First-principles data

Calculations on one impact of a neutral 25 eV Ne atom on amorphous SiO$_2$ slab bearing 1.4 free OH groups per square nanometer (incident along the normal, aimed at a point 0.1 Å from the highest Si atom, on a line that passes 1.28 Å from O at the top and 1.96 Å from H 0.1 Å above the top, slab at 0 K, at the moment of the greatest force on the projectile) with r2SCAN+rVV10 on r2SCAN geometries (remark: not checked against measurements; one trajectory, not a mean; a learned potential made the glass) yield an E$_{pot}$ relative to the resting slab plus the isolated projectile of 13.01 eV.

Calculations on a lone Pd adatom on bare anatase TiO$_2$(101) with transition-state theory on HSE06//r2SCAN+rVV10 with r2SCAN+rVV10's prefactor (remark: the same calculation in r2SCAN+rVV10 missed its lab check on barriers; only a scale, as the barrier is under 3 kT) yield a jump rate per path along the easiest diffusion direction at 25 °C of 3.9e+12 s⁻¹, a jump rate per path along the easiest diffusion direction at 100 °C of 4.5e+12 s⁻¹, a jump rate per path along the easiest diffusion direction at 250 °C of 5.3e+12 s⁻¹ and a jump rate per path along the easiest diffusion direction at 400 °C of 5.8e+12 s⁻¹.

Calculations on SiCl$_4$* → SiCl$_3$* + Cl* on Si-terminated Mo$_3$Si(110) with 7.4 Cl nm⁻² preadsorbed (periodic surface cell of 1.35 square nanometres) with RPBE//rev-vdW-DF2 (remark: the layer rearranges into a higher form than its reference, and a lower one may exist; the reactant is unbound in this method, so this means little) yield an intrinsic activation energy of the surface step, from the adsorbed reactant of 2.87 eV.

With RPBE on r2SCAN+rVV10 geometries, we obtain for a shorted capacitor of wurtzite Al0.67Sc0.33N (0001) between Mo(110) electrodes (8 cation planes thick, ordered alloy with zigzag chains of the rarer cation, bcc Mo strained to fit the film, abrupt single-domain model, with Sc in place of all the outermost cations at its top interface, polarized toward the top interface) (remark: the same calculation in HSE06 missed its lab check) an n-type SBH (polarization away from the interface) of 0.87 eV, an electron Schottky barrier height with polarization pointing toward the interface of 2.05 eV, a Φ$_p$ (P pointing away from the interface) of 2.17 eV and a Φ$_p$ (P pointing toward the interface) of 0.99 eV.

With rev-vdW-DF2, we obtain for the band of the bend of NH bonded to three Hf (mixed with the twist of NH2 bonded to two Hf; bend of OH bonded to three Hf; the lower in wavenumber of 2 such; 2 modes per cell) at the reacting site after the step N-H* + HfCl4 → N-HfCl3* + HCl on aminated monoclinic HfO2(001), with 3.8 bridging NH2 and 3.8 bridging OH per nm² (1.1 nm² cell) (remark: such values missed their lab check in r2SCAN+rVV10; the product may have lower forms) a harmonic vibrational frequency (intensity-weighted average) of 692 cm^-1.

With r2SCAN+rVV10, we obtain for iridium replacing aluminum in GaAlSb$_2$ (P-4m2) (alloy with ordered site occupancies) a Bader charge of the Ir atom in charge state +1 of -0.68 e.

Calculations on a C atom (bonded to 3 H and Ga; one of 3 alike) of intact adsorbed GaMe3 on bare Ge(100), with buckled dimers (p(2×2)) (coverage 0.78 per nm²) with r2SCAN ΔSCF on r2SCAN+rVV10 geometries (remark: not checked against measurements; at best metastable, as a reacted form is lower) yield an E$_B$(C 1s) − E$_B$(C 1s, C bonded to 3 H and Ga in gas-phase GaMe3) of -2.19 eV, a C 1s initial-state shift with respect to C bound to 3 H and Ga in the gas-phase GaMe3 molecule of -0.29 eV and a screening (final-state) component of the C 1s XPS shift relative to C bonded to 3 H and Ga in free Ga(CH3)3 molecules of -1.90 eV.

With ωB97M-V/SMD//B3LYP-D4 with no outer waters, we obtain for the uncharged aqueous species [ReO$_2$(C$_6$H$_6$O$_7$)(OH)(H$_2$O)] (distorted octahedral, singlet, ligand bound by 1 alcohol O and 1 carboxyl O, protonated at carboxyl O ×2; ligand, in any protonation state: citrate) a HOMO eigenvalue of -10.458 eV, a lowest unoccupied MO energy (orbital may be spatially diffuse) of -1.065 eV, a ΔE$_{solv}$ (continuum model) of -147.0 kJ mol⁻¹ and a molecular dipole moment of 9.70 D.

Calculations on C$_2$H$_4$ on hydroxylated w-ZnO(0001) with 5.6 bridge-bonded OH per nm² (coverage 0.92 × 10¹⁴ cm⁻², molecular state) with r2SCAN+rVV10 (remark: the slab has an unscreened polarization field; a bond of the surface opens) yield a net Bader charge of the adsorbate of 0.08 e and a ΔE$_{vac}$ on adsorption of 0.92 eV.

With DFT (r2SCAN), we obtain for an O atom (bonded to 1 In and 2 Ga; 2.63 Å from the defect) at an O vacancy holding one H (charge +1; as H on metal; the missing O was bonded to 3 In and 1 Ga; nearest metals Ga at 1.9 Å, In at 2.3 Å, In at 2.6 Å, In at 2.7 Å and Ga at 3.6 Å) in amorphous indium gallium oxide with an atomic In:Ga ratio of 1:1 (remark: such values missed their lab check; a learned potential made the glass) a ¹⁷O quadrupole coupling constant (C_Q) of 4.50 MHz and an electric field gradient asymmetry parameter of 0.31.

With DFT (r2SCAN), we obtain for a pair made of tungsten replacing molybdenum and carbon replacing sulfur in molybdenite (MoS$_2$) (P6$_3$/mmc) (2H polytype, at the measured lattice, charge 0, Cs symmetry, local vibrational mode: the 3rd highest of 3) a ¹²C→¹³C isotope shift of the harmonic frequency for the defect's C atom of -20.7 cm^-1.

Calculations on Ag(111) slab, initially bare, with H surface coverage of 4.6 atoms per square nanometre (in-plane supercell area: 0.86 nm2) with r2SCAN+rVV10 yield a mean Bader charge on adsorbed H coordinated to 3 Ag at the fcc site of -0.23 e and a ⟨d(H–Ag)⟩ for added H with 3-fold Ag coordination in an fcc hollow of 1.905 Å.